crystal  symmetry  functional  remark  result
Sn₈AuCuNi₂  I4/mmm, tetragonal  optB88-vdW  -  N(E) within ~0.4 eV of E_F 0.447 states/eV per atom
Zr₂Si₃C₄Ge  I-4m2, tetragonal  HSE06  without LO-TO splitting  maximum zone-center phonon frequency (no LO-TO splitting) 728 cm^-1